First-principles data

Task: estimate the r²SCAN result for the 193Ir Mössbauer effect in VCr3Ir4 in I4/mmm, tetragonal.
Answer: QS(Ir) 1.57 mm/s, principal component of the electric field gradient at the iridium site 10.2 ×10²¹ V/m² and asymmetry parameter of the electric field gradient at Ir 0.13

Task: estimate the r²SCAN result for the 193Ir Mössbauer effect in ZrTi2NiIr2Al3 in Amm2, orthorhombic.
Answer: QS(Ir) 5.29 mm/s, principal component of the electric field gradient at the iridium site 34.2 ×10²¹ V/m² and asymmetry parameter of the electric field gradient at Ir 0.11

Task: estimate the r²SCAN result for the 197Au Mössbauer effect in Au2ZnGa in C2/c, monoclinic.
Answer: QS(Au) -1.77 mm/s, principal component of the electric field gradient at the gold site -16.4 ×10²¹ V/m² and asymmetry parameter of the electric field gradient at Au 0.30

Q: What does r²SCAN give for the 193Ir Mössbauer spectrum of Tb3Ir2Ge3 in Cmcm?
A: The QS(Ir) is 4.12 mm/s, the principal component of the electric field gradient at the iridium site is 26.7 ×10²¹ V/m² and the asymmetry parameter of the electric field gradient at Ir is 0.08.

Task: estimate the r²SCAN result for the 193Ir Mössbauer effect in VRuIrPt in Pmmm, orthorhombic.
Answer: QS(Ir) 0.81 mm/s, principal component of the electric field gradient at the iridium site 5.03 ×10²¹ V/m² and asymmetry parameter of the electric field gradient at Ir 0.54

Q: What does r²SCAN give for the 193Ir Mössbauer effect in CaIr3Sn2 in P6/mmm, hexagonal?
A: The QS(Ir) is 1.44 mm/s, the principal component of the electric field gradient at the iridium site is 9.32 ×10²¹ V/m² and the asymmetry parameter of the electric field gradient at Ir is 0.18.

Task: estimate the r²SCAN result for the 197Au Mössbauer effect in Y5AuSn3 in P63/mcm, hexagonal.
Answer: QS(Au) -1.71 mm/s, principal component of the electric field gradient at the gold site -16.1 ×10²¹ V/m² and asymmetry parameter of the electric field gradient at Au 0.00

Task: estimate the r²SCAN result for the 197Au Mössbauer effect in Y3Au2Al7 in Cmmm, orthorhombic.
Answer: QS(Au) 0.34 mm/s, principal component of the electric field gradient at the gold site 2.95 ×10²¹ V/m² and asymmetry parameter of the electric field gradient at Au 0.67

Q: What does r²SCAN give for the 193Ir Mössbauer effect in MgIrPdZn in Pmmm, orthorhombic?
A: The QS(Ir) is -1.16 mm/s, the principal component of the electric field gradient at the iridium site is -7.12 ×10²¹ V/m² and the asymmetry parameter of the electric field gradient at Ir is 0.58.

Task: estimate the r²SCAN result for the 197Au Mössbauer effect in Pd3AuAl2 in P21/m, monoclinic.
Answer: QS(Au) -1.38 mm/s, principal component of the electric field gradient at the gold site -12.8 ×10²¹ V/m² and asymmetry parameter of the electric field gradient at Au 0.32

Q: What does r²SCAN give for the 197Au Mössbauer effect in Cu3Au4Al in I4/mmm, tetragonal?
A: The QS(Au) is -0.66 mm/s, the principal component of the electric field gradient at the gold site is -5.99 ×10²¹ V/m² and the asymmetry parameter of the electric field gradient at Au is 0.53.

Q: What does r²SCAN give for the 193Ir Mössbauer effect in Ca4IrCu in C2/c, monoclinic?
A: The QS(Ir) is -4.64 mm/s, the principal component of the electric field gradient at the iridium site is -29.9 ×10²¹ V/m² and the asymmetry parameter of the electric field gradient at Ir is 0.17.

Task: estimate the r²SCAN result for the 197Au Mössbauer spectrum of LaPdAu2 in Cmcm.
Answer: QS(Au) -0.66 mm/s, principal component of the electric field gradient at the gold site -5.49 ×10²¹ V/m² and asymmetry parameter of the electric field gradient at Au 0.95

Q: What does r²SCAN give for the 193Ir Mössbauer effect in Fe2Rh5Ir in I4/mmm, tetragonal?
A: The QS(Ir) is -0.38 mm/s, the principal component of the electric field gradient at the iridium site is -2.34 ×10²¹ V/m² and the asymmetry parameter of the electric field gradient at Ir is 0.64.

Task: estimate the r²SCAN result for the 197Au Mössbauer effect in Ca2Au4Al5 in Fmmm, orthorhombic.
Answer: QS(Au) -2.28 mm/s, principal component of the electric field gradient at the gold site -21.4 ×10²¹ V/m² and asymmetry parameter of the electric field gradient at Au 0.19

Q: What does r²SCAN give for the 197Au Mössbauer spectrum of La6Cu5Au in Immm?
A: The QS(Au) is 0.18 mm/s, the principal component of the electric field gradient at the gold site is 1.64 ×10²¹ V/m² and the asymmetry parameter of the electric field gradient at Au is 0.24.

Task: estimate the r²SCAN result for the 197Au Mössbauer effect in CoAu2Zn8 in Immm, orthorhombic.
Answer: QS(Au) 1.26 mm/s, principal component of the electric field gradient at the gold site 11.4 ×10²¹ V/m² and asymmetry parameter of the electric field gradient at Au 0.47

Task: estimate the r²SCAN result for the 193Ir Mössbauer effect in RhIr3 in Pm-3m, cubic.
Answer: QS(Ir) -0.32 mm/s, principal component of the electric field gradient at the iridium site -2.05 ×10²¹ V/m² and asymmetry parameter of the electric field gradient at Ir 0.00

Q: What does r²SCAN give for the 197Au Mössbauer spectrum of CuAuNb2S4 in P-3m1?
A: The QS(Au) is -4.31 mm/s, the principal component of the electric field gradient at the gold site is -40.7 ×10²¹ V/m² and the asymmetry parameter of the electric field gradient at Au is 0.00.

Q: What does r2SCAN+rVV10 give for the 197Au Mössbauer effect in Ba2AuPaS5 in Cmc21, orthorhombic?
A: The QS(Au) is 3.79 mm/s, the principal component of the electric field gradient at the gold site is 33.8 ×10²¹ V/m² and the asymmetry parameter of the electric field gradient at Au is 0.60.

Task: estimate the r²SCAN result for the 197Au Mössbauer effect in Mn2Pd2PtAu2 in C2/m, monoclinic.
Answer: QS(Au) 0.50 mm/s, principal component of the electric field gradient at the gold site 4.32 ×10²¹ V/m² and asymmetry parameter of the electric field gradient at Au 0.73

Q: What does r²SCAN give for the 197Au Mössbauer effect in Y2Ni3AuSi4 in P-4m2, tetragonal?
A: The QS(Au) is -0.62 mm/s, the principal component of the electric field gradient at the gold site is -5.85 ×10²¹ V/m² and the asymmetry parameter of the electric field gradient at Au is 0.00.

Q: What does r²SCAN give for the 193Ir Mössbauer spectrum of Ca2Ir2Ga in C2/c?
A: The QS(Ir) is -4.59 mm/s, the principal component of the electric field gradient at the iridium site is -29.0 ×10²¹ V/m² and the asymmetry parameter of the electric field gradient at Ir is 0.39.

Q: What does r²SCAN give for the 193Ir Mössbauer effect in V2IrPd in Pmmn, orthorhombic?
A: The QS(Ir) is 0.52 mm/s, the principal component of the electric field gradient at the iridium site is 3.12 ×10²¹ V/m² and the asymmetry parameter of the electric field gradient at Ir is 0.66.

Task: estimate the r²SCAN result for the 193Ir Mössbauer spectrum of LuCoIr2B2 in Cmmm.
Answer: QS(Ir) 3.42 mm/s, principal component of the electric field gradient at the iridium site 21.3 ×10²¹ V/m² and asymmetry parameter of the electric field gradient at Ir 0.51

Q: What does r²SCAN give for the 193Ir Mössbauer effect in NiIr in P-6m2, hexagonal?
A: The QS(Ir) is 1.06 mm/s, the principal component of the electric field gradient at the iridium site is 6.91 ×10²¹ V/m² and the asymmetry parameter of the electric field gradient at Ir is 0.00.

Q: What does r²SCAN give for the 197Au Mössbauer effect in Zr5Co2Au2 in Cmce, orthorhombic?
A: The QS(Au) is -2.38 mm/s, the principal component of the electric field gradient at the gold site is -22.1 ×10²¹ V/m² and the asymmetry parameter of the electric field gradient at Au is 0.29.

Task: estimate the r²SCAN result for the 197Au Mössbauer effect in CaAu2In in P63/mmc, hexagonal.
Answer: QS(Au) -0.27 mm/s, principal component of the electric field gradient at the gold site -2.52 ×10²¹ V/m² and asymmetry parameter of the electric field gradient at Au 0.00

Task: estimate the r²SCAN result for the 193Ir Mössbauer effect in ScIrGa3 in Pm-3m, cubic.
Answer: QS(Ir) 0.93 mm/s, principal component of the electric field gradient at the iridium site 6.05 ×10²¹ V/m² and asymmetry parameter of the electric field gradient at Ir 0.00

Task: estimate the r²SCAN result for the 197Au Mössbauer effect in Pt2Ag7Au2 in C2/m, monoclinic.
Answer: QS(Au) -1.03 mm/s, principal component of the electric field gradient at the gold site -9.41 ×10²¹ V/m² and asymmetry parameter of the electric field gradient at Au 0.46

Task: estimate the r²SCAN result for the 197Au Mössbauer effect in Y2Au3Zn6 in P-62m, hexagonal.
Answer: QS(Au) 1.76 mm/s, principal component of the electric field gradient at the gold site 16.2 ×10²¹ V/m² and asymmetry parameter of the electric field gradient at Au 0.38

Q: What does r²SCAN give for the 197Au Mössbauer spectrum of Mg5Au2In4 in Pbam?
A: The QS(Au) is -1.25 mm/s, the principal component of the electric field gradient at the gold site is -10.4 ×10²¹ V/m² and the asymmetry parameter of the electric field gradient at Au is 0.94.